First-principles data

Calculations on Y3SiSe2 (I4/mmm) with GGA-PBEsol yield a net magnetic moment μ of 0.00 μB per atom.
Calculations on BiIn3Te2 (P-3m1) with r2SCAN+rVV10 yield a net magnetic moment μ of 0.00 μB per atom.